2H-WSe2, Ce-for-W substitution (Ce_{W}) by hybrid DFT (HSE06) → distance from the Ce atom to its nearest neighbour, Se (charge 0) 2.70 Å, displacement of the Ce atom from the lattice site (charge 0) 0.00 Å, distance from the Ce atom to its nearest neighbour, Se (charge -1) 2.71 Å, displacement of the Ce atom from the lattice site (charge -1) 0.02 Å, distance from the Ce atom to its nearest neighbour, Se (charge -2) 2.70 Å, displacement of the Ce atom from the lattice site (charge -2) 0.02 Å